Computed values

r2SCAN+SOC run on TlGeSbBr6 (P312), (11-20) surface, 10.7 Å film (remark: doubtful: it includes the strain energy of another functional's geometry) finished: surface energy = 0.11 J/m^2
SG4 run on AgIrLa₂ (R3̄m), (112̄0) facet, slab thickness = 4.2 Å (remark: doubtful: it includes the strain energy of another functional's geometry) finished: surface energy = 0.94 J/m^2
rigid-ion Morse (force field) run on ordered Mg₀.₇₅Zn₀.₂₅O (Cm), (010) facet, slab thickness = 4.9 Å finished: surface energy = 1.28 J/m^2
hybrid DFT (HSE06) run on Sr2AgAl (P21/m), (100) surface, 11.9 Å film (remark: doubtful: it includes the strain energy of another functional's geometry) finished: surface energy = 0.48 J/m^2
PBEsol+D3(BJ) run on AsHgSbSn₃ (P2₁/m), (100) facet, slab thickness = 8.7 Å (remark: doubtful: it includes the strain energy of another functional's geometry) finished: surface energy = 0.71 J/m^2
HISS run on Bi₂F₈Zn (C2/m), (010) facet, slab thickness = 11.0 Å (remark: doubtful: it includes the strain energy of another functional's geometry) finished: surface energy = 0.43 J/m^2
PET-OMat-S (machine-learned potential) run on Ba2ThS6 (P42/nmc), (100) surface, 8.2 Å film finished: surface energy = 0.42 J/m^2
HISS run on Al₂AsInSb₂ (Imm2), (010) facet, slab thickness = 6.5 Å (remark: doubtful: it includes the strain energy of another functional's geometry) finished: surface energy = 0.71 J/m^2
MACE-MPA-0 (machine-learned potential) run on Rh6CoPt2 (C2/m), (100) surface, 21.6 Å film finished: surface energy = 2.48 J/m^2
DFT (LDA) run on Ag5Al2 (I4/mmm), (110) surface, 8.7 Å film (remark: doubtful: it includes the strain energy of another functional's geometry) finished: surface energy = 1.32 J/m^2
hybrid DFT (HSE06) run on CoAl (P3m1), (11-20) surface, 5.3 Å film (remark: doubtful: it includes the strain energy of another functional's geometry) finished: surface energy = 1.55 J/m^2
hybrid DFT (HSE06) run on CsRbSbTl (Imm2), (010) facet, slab thickness = 9.3 Å finished: surface energy = 0.20 J/m^2
MS0 run on AlCaGa₂Mg (I4̄m2), (100) facet, slab thickness = 10.6 Å (remark: doubtful: it includes the strain energy of another functional's geometry) finished: surface energy = 1.02 J/m^2
MACE-MPA-0 (machine-learned potential) run on HKPd (Cmcm), (100) facet, slab thickness = 5.4 Å finished: surface energy = 0.29 J/m^2
r2SCAN+SOC run on BaSrPt (F-43m), (110) surface, 15.8 Å film (remark: doubtful: it includes the strain energy of another functional's geometry) finished: surface energy = 0.50 J/m^2
vdW-DF-C09 run on Ir3Cu4Al3 (P2/m), (100) surface, 16.9 Å film (remark: doubtful: it includes the strain energy of another functional's geometry) finished: surface energy = 2.32 J/m^2